Computed values

According to r2SCAN+rVV10, P replacing W (P_W) in 2H-WSe2 has a distance from the P atom to its nearest neighbour, Se (charge -1) of 2.38 Å and a displacement of the P atom from the lattice site (charge -1) of 0.81 Å.

According to rev-vdW-DF2, splitting of chemisorbed CH3NH2 into adsorbed CH3NH and a hydrogen adatom on Si-terminated Mo3Si(110) (remark: this method missed its lab check) has an activation barrier from the adsorbed reactant of 1.36 eV and an energy of the transition state relative to the gas-phase reactant of 0.07 eV.

According to r2SCAN-D4/SMD//B3LYP-D4, aqueous-phase scission of the silicon–oxygen bond in Si(OH)3-OSiH3 (a molecular model for SiO2) by HF (no further explicit waters, etchant at 1 mol/L, an alternative to the lowest path found, associative path) (remark: this method missed its lab check) has a Gibbs energy barrier at 25 °C (largest rise from the reactants or any minimum reached first) of 89.9 kJ/mol.

According to transition-state theory on r2SCAN-D4//PBE0-D3(BJ), the gas-phase reaction ZrCl3(OMe) → ZrHCl3 + HCHO (remark: not checked against measurements; the saddle lies below the separated products) has a log10 of the high-pressure rate constant in s⁻¹ (200 °C) of -15.1, a log10 of the high-pressure rate constant in s⁻¹ (300 °C) of -9.7 and a log10 of the high-pressure rate constant in s⁻¹ (400 °C) of -6.1.

At the r2SCAN meta-GGA level, an O atom (bonded to 1 In and 3 Zn at 1.92 to 2.38 Å) in low-density non-crystalline InGaZnO4 (mass density 5.24 g/cm³) (defect-free, quenched sample 3) (remark: such values missed their lab check; a learned potential made the glass; the sign means little, as η is near 1) shows a quadrupole coupling C_Q of ¹⁷O of 4.03 MHz and a field-gradient asymmetry η of 0.98.

At the harmonic transition-state theory on r2SCAN+rVV10//rev-vdW-DF2 level, the reaction CH3NH* → CH3* + NH* on Mo(111) (remark: the same calculation in rev-vdW-DF2 missed its lab check on barriers) shows a log10 of the forward rate constant in s⁻¹ (200 °C) of -3.3, a log10 of the forward rate constant in s⁻¹ (300 °C) of -0.4, a log10 of the forward rate constant in s⁻¹ (400 °C) of 1.6 and a log10 of the backward rate constant in s⁻¹ (300 °C, per site at unit coverages) of -7.3.

At the r2SCAN+rVV10 level, an inhibitor layer of aniline (bound by aniline + OH* → C6H6N* + H2O) on hydroxylated wz-ZnO(0001) slab with a bridging OH surface density of 5.6 nm⁻² (1.44 nm² cell) (remark: this method missed its lab check on layers' densities and losses) shows a reaction energy per added molecule (from 0 to 0.7 per nm²) of -0.08 eV, a reaction energy per added molecule (from 0.7 to 1.4 per nm²) of -0.10 eV, a reaction energy per added molecule (from 1.4 to 2.1 per nm²) of -0.20 eV, a reaction energy per added molecule (from 2.1 to 2.8 per nm²) of -0.30 eV, a reaction energy per added molecule (from 2.8 to 3.5 per nm²) of 0.37 eV and a reaction energy per added molecule (from 3.5 to 4.2 per nm²) of 0.35 eV.

At the optB88-vdW on rev-vdW-DF2 geometries level, an ordered monolayer of the carboxylic acid C19H38O2 (R-COOH → RCOO* + H*, R = octadecyl, H* on a surface anion) on bare α-Al2O3(0001) (remark: not checked against measurements; a small difference, which magnifies errors) shows a reaction energy per added molecule (on going from 3.41 to 5.11 per nm², negative if favourable) of -3.8 eV.

According to HSE06 on r2SCAN+rVV10 geometries, the α-PbO2 form of TiO2 co-doped on the Ti sublattice with 1 La and 1 V per 8 formula units (lowest arrangement found, stress-free, space group P1) (remark: not checked against measurements; the α-PbO2-type cell is partly reconstructed; the α-PbO2-type cell's phonons weren't tested) has a theoretical band gap of 3.71 eV.

At the r2SCAN+rVV10 level, the band of the antisymmetric Ge-H stretch of GeH3 bonded to Ge (mixed with the antisymmetric Ge-H stretch of GeH3 bonded to Si; 2 modes per cell) at the reacting site after the step Ge2H6(g) → GeH3* + GeH3* (at neighbouring atoms of two dimers in one row (bare Si and bare Ge)) on (001) face of silicon (2×1 structure, rest of the surface covered with H) (2.4 nm² cell) (remark: the product may have lower forms) shows a harmonic wavenumber (intensity-weighted mean) of 2140 cm-1, an anharmonic wavenumber (Morse estimate) of 2063 cm-1 and a harmonic wavenumber with D in place of H of 1526 cm-1.

At the r2SCAN + Boltzmann transport with a constant mean free path level, ReGe2 in #12 (r2SCAN structure, axes b < c < a) (remark: not checked against measurements) shows a transverse orbital magnetoresistance Δρ/ρ (averaged over three axes, with field times mean free path at 100 T nm) of 2.4 %, a transverse orbital magnetoresistance Δρ/ρ (averaged over three axes, with field times mean free path at 1000 T nm) of 68 %, a longitudinal orbital magnetoresistance Δρ/ρ (averaged over three axes, with field times mean free path at 100 T nm) of 0.88 % and a longitudinal orbital magnetoresistance Δρ/ρ (averaged over three axes, with field times mean free path at 1000 T nm) of 16 %.

At the transition-state theory on optB88-vdW//r2SCAN+rVV10 level, the reaction O-H* + Ru(cymene)(chd) → O-Ru(cymene)(chd·H)* (Ru(cymene)(chd) = (1,3-cyclohexadiene)(p-cymene)ruthenium) on methylated a-SiO2 (SiOCH model) with 2.8 Si-CH3 and 1.4 OH per nm² (1.45 nm² cell, gas at 10 Pa) (remark: r2SCAN+rVV10 missed its lab check on sticking probabilities; a lower path may exist; one patch of a glass that a learned potential made; the product can fall back, so it assumes a further step that takes 1 s; the slab may have a lower form) shows a log10 of the net rate per site in s⁻¹, ignoring competing reactions (150 °C) of -6.5, a log10 of the net rate per site in s⁻¹, ignoring competing reactions (250 °C) of -8.4, a log10 of the net rate per site in s⁻¹, ignoring competing reactions (350 °C) of -9.7 and a log10 of the net rate per site in s⁻¹, ignoring competing reactions (450 °C) of -10.6.